{"compound": "brannerite-type magnesium metavanadate", "space_group": "C2/m", "system": "Si substituting for vanadium (Si_V), Δμ at the growth limit of lowest defect ΔHf", "method": "r2SCAN with HSE06 band edges", "formation energy with Fermi level in mid gap [eV]": 2.21}
{"compound": "Bi2TeO6", "space_group": "P21/c", "system": "Gd on Bi's site, in equilibrium with the phases into which the crystal would decompose", "method": "r2SCAN with HSE06 band edges", "formation energy with Fermi level in mid gap [eV]": 0.95}
{"compound": "beta-zirconium nitride bromide", "system": "vanadium substituting for Zr, Δμ at the growth limit of lowest defect ΔHf", "method": "r2SCAN+rVV10 with HSE06 band edges", "formation energy with Fermi level in mid gap [eV]": 1.10}
{"compound": "sanmartinite (zinc tungsten oxide)", "system": "Zn self-interstitial (Znᵢ), Δμ at the growth limit of lowest defect ΔHf", "method": "r2SCAN with HSE06 band edges", "formation energy with Fermi level in mid gap [eV]": -0.21}
{"compound": "barium zinc oxide", "space_group": "P3₁21", "system": "Mn substituting for Zn (MnZn), Δμ at the growth limit of lowest defect ΔHf", "method": "r2SCAN with HSE06 band edges", "formation energy with Fermi level in mid gap [eV]": 0.23}
{"compound": "CaZrGeO₅", "space_group": "P1̄", "system": "Nb substituting for Zr (NbZr), 1a (0, 0, 0), allowed μi giving the lowest defect ΔHf", "method": "r2SCAN with HSE06 band edges", "formation energy with Fermi level in mid gap [eV]": -0.59}
{"compound": "cerium(IV) orthosilicate", "space_group": "I4₁/amd", "system": "Nb substituting for Ce (NbCe), Δμ at the growth limit of lowest defect ΔHf", "method": "r2SCAN with HSE06 band edges", "remark": "further charges may be stable", "formation energy with Fermi level in mid gap [eV]": -0.18}
{"compound": "PdB₂O₄", "space_group": "I4̄2d", "system": "Ge substituting for B (GeB), Wyckoff 8d, x = 1.0, y = 0.25, z = 0.12, optimal growth conditions for forming this defect", "method": "r2SCAN with HSE06 band edges", "remark": "further charges may be stable", "formation energy with Fermi level in mid gap [eV]": 1.92}
{"compound": "trirutile magnesium ditantalate", "system": "W substituting for Ta (WTa), Δμ at the growth limit of lowest defect ΔHf", "method": "r2SCAN with HSE06 band edges", "formation energy with Fermi level in mid gap [eV]": -0.53}
{"compound": "Sr₇Hf(BO₃)₆", "space_group": "R3̄", "system": "Ni substituting for Hf (NiHf), Δμ at the growth limit of lowest defect ΔHf", "method": "r2SCAN with HSE06 band edges", "remark": "further charges may be stable", "formation energy with Fermi level in mid gap [eV]": -0.80}
{"compound": "K₂MgH₄", "space_group": "I4/mmm", "system": "Mn substituting for Mg (MnMg), μi fixed by the host's decomposition phases", "method": "r2SCAN with HSE06 band edges", "formation energy with Fermi level in mid gap [eV]": 0.96}
{"compound": "4H-carborundum", "system": "Na substituting for C (NaC), growth environment in which the defect forms most readily, lattice site 2b (1/3, 2/3, 0.44)", "method": "r2SCAN with HSE06 band edges", "formation energy with Fermi level in mid gap [eV]": 8.44}
{"compound": "SrMg₃TiN₄", "space_group": "I4₁/a", "system": "vanadium substituting for Mg, at (0.02, 0.41, 0.06), Wyckoff 16f, defect E_form minimized over allowed chemical potentials", "method": "r2SCAN with HSE06 band edges", "formation energy with Fermi level in mid gap [eV]": 0.27}
{"compound": "strontium thioaluminate", "space_group": "Fddd", "system": "Mn substituting for Al (MnAl), 32h site at (0.08, 0.3, 0.25), under the most favorable growth conditions for the defect", "method": "r2SCAN with HSE06 band edges", "remark": "further charges may be stable", "formation energy with Fermi level in mid gap [eV]": 0.07}
{"compound": "wolframite-type ScNbO4", "space_group": "P2/c", "system": "Ti on Nb's site, in the growth that favours it most", "method": "r2SCAN with HSE06 band edges", "remark": "further charges may be stable", "formation energy with Fermi level in mid gap [eV]": 0.31}
{"compound": "ordered Hf₀.₂₅Ti₀.₇₅O₂", "space_group": "P1̄", "system": "antisite Ti on the Hf sublattice (TiHf), Δμ at the growth limit of lowest defect ΔHf", "method": "r2SCAN with HSE06 band edges", "formation energy with Fermi level in mid gap [eV]": 0.00}
{"compound": "AgZnAlF₆", "space_group": "P3̄1c", "system": "Si substituting for Al (SiAl), Δμ at the growth limit of lowest defect ΔHf", "method": "r2SCAN with HSE06 band edges", "formation energy with Fermi level in mid gap [eV]": 1.39}
{"compound": "CaSn₂F₆", "space_group": "P1̄", "system": "O substituting for F (OF), Wyckoff 2i, x = 0.41, y = 0.94, z = 0.11, growth conditions giving the defect its lowest formation energy", "method": "r2SCAN+rVV10 with HSE06 band edges", "formation energy with Fermi level in mid gap [eV]": 0.78}
{"compound": "MgSnN2", "space_group": "I-42d", "system": "Sb on Sn's site, in equilibrium with the phases into which the crystal would decompose", "method": "r2SCAN with HSE06 band edges", "remark": "further charges may be stable", "formation energy with Fermi level in mid gap [eV]": -0.16}
{"compound": "TiSnO₄", "space_group": "I4₁md", "system": "Nb substituting for Ti (NbTi), Δμ at the growth limit of lowest defect ΔHf", "method": "r2SCAN with HSE06 band edges", "remark": "further charges may be stable", "formation energy with Fermi level in mid gap [eV]": -1.06}
{"compound": "rhombohedral alite (C3S)", "system": "Al substituting for Si (AlSi), 3a (0, 0, 0.66), allowed μi giving the lowest defect ΔHf", "method": "r2SCAN with HSE06 band edges", "remark": "further charges may be stable; The perfect crystal gains by a distortion that a defect or a carrier set off in another calculation, so it is probably unstable at 0 K, and these numbers are for the undistorted form", "formation energy with Fermi level in mid gap [eV]": -0.47}
{"compound": "silver indium tungsten oxide", "space_group": "P2/c", "system": "F substituting for O (FO), Wyckoff position 4g (0.37, 0.4, 0.45), chemical potential limit giving the lowest defect formation energy", "method": "r2SCAN with HSE06 band edges", "remark": "further charges may be stable", "formation energy with Fermi level in mid gap [eV]": 0.78}
{"compound": "β-silver vanadium trioxide", "space_group": "Cm", "system": "C substituting for O (C_O), 2a site (0.43, 0, 0.85), in equilibrium with the host's decomposition products", "method": "r2SCAN with HSE06 band edges", "formation energy with Fermi level in mid gap [eV]": 5.87}
{"compound": "Ba3Hf2O7", "space_group": "I4/mmm", "system": "Nb on Hf's site, in the growth that favours it most", "method": "r2SCAN with HSE06 band edges", "remark": "further charges may be stable", "formation energy with Fermi level in mid gap [eV]": -1.14}
{"compound": "Ba₂Ga₆O₁₁", "space_group": "Pnnm", "system": "La substituting for Ba (LaBa), Wyckoff position 4g (0.39, 0.64, 0), chemical potential limit giving the lowest defect formation energy", "method": "r2SCAN with HSE06 band edges", "remark": "further charges may be stable", "formation energy with Fermi level in mid gap [eV]": -0.57}
{"compound": "Al₂GeO₄F₂", "space_group": "Pnma", "system": "Sb substituting for Ge (SbGe), Δμ at the growth limit of lowest defect ΔHf", "method": "r2SCAN with HSE06 band edges", "formation energy with Fermi level in mid gap [eV]": 1.22}
{"compound": "Y₄Ga₂O₉", "space_group": "P2₁/c", "system": "Ga self-interstitial (Gaᵢ), Δμ at the growth limit of lowest defect ΔHf", "method": "r2SCAN with HSE06 band edges", "remark": "further charges may be stable", "formation energy with Fermi level in mid gap [eV]": 0.35}
{"compound": "RbZn2(HPO4)(PO4)", "space_group": "P-1", "system": "H vacancy, in the growth that favours it most", "method": "r2SCAN with HSE06 band edges", "formation energy with Fermi level in mid gap [eV]": 0.57}
{"compound": "BaDy₂PdO₅", "space_group": "P4/mbm", "system": "K substituting for Ba (KBa), Δμ at the growth limit of lowest defect ΔHf", "method": "r2SCAN with HSE06 band edges", "remark": "further charges may be stable", "formation energy with Fermi level in mid gap [eV]": -0.35}
{"compound": "PdTiO4", "space_group": "I41md", "system": "Al on Ti's site, in equilibrium with the phases into which the crystal would decompose", "method": "r2SCAN with HSE06 band edges", "remark": "further charges may be stable", "formation energy with Fermi level in mid gap [eV]": 0.45}
{"compound": "cubic barium tin oxide", "space_group": "Pm3̄m", "system": "antisite Ba on the Sn sublattice (BaSn), Δμ at the growth limit of lowest defect ΔHf", "method": "r2SCAN with HSE06 band edges", "formation energy with Fermi level in mid gap [eV]": 5.64}
{"compound": "Zn2SiO4-III", "space_group": "Pnma", "system": "interstitial Zn, in the growth that favours it most", "method": "r2SCAN with HSE06 band edges", "remark": "further charges may be stable", "formation energy with Fermi level in mid gap [eV]": -0.70}